Calculations on GeSi2O6 (space group C222, #21) (pressurized to 3 GPa) with PBE0 yield a calculated direct gap Eg,dir of 7.253 eV.
With DFT-PBEsol, we obtain for ordered Hg0.25Zn0.75S (space group Pm, #6) a frequency of the lowest Γ-point optical mode (negative values denote imaginary frequencies) of 32.04 1/cm.
With PET-OMAD-S (machine-learned potential), we obtain for VWC2 (space group P-6m2, #187) (applied [1-100]–[0001] shear of +2.25%) an energy relative to the unstrained structure of 2.154 meV/atom and a shear stress σs of 2.816 GPa.
Calculations on CaAl2HfO6 (space group R32) with DFT-r2SCAN yield an enthalpy of formation of -3.34 eV per atom.